DFT results

According to r2SCAN+rVV10, a (001)-oriented surface of nitrate of soda (NaNO₃) in Pnma, #62 has a γ_surf of 0.28 J/m2.

According to r2SCAN meta-GGA, a (102)-oriented surface of BeCoRhO₄ in P4₁22, #91 (no spin) (remark: may be polar) has a γ_surf of 1.97 J/m2.